Computed values

| Formula | Space group | Functional | Result | measured |
|---|---|---|---|---|
| triclinic BaPd(IO₃)₄ | P1, triclinic | HSE | cell parameter a 5.968 Å; b-axis lattice constant 7.446 Å; c 8.144 Å; unit-cell parameter α 105.16 deg; beta 95.11 deg; angle between the a and b axes 112.49 deg | - |
| 1T-ZrS₂ | - | vdW-DF3-opt2 | cell parameter a 3.650 Å; c 5.781 Å | a = 3.662, c = 5.813 Å (octahedral coordination) |